intermetallic Hf2Ti2Al3 in Cmmm, neutral hafnium-on-titanium antisite defect, 28-atom cell, μi = μi(pure element) by r²SCAN -> formation energy 0.05 eV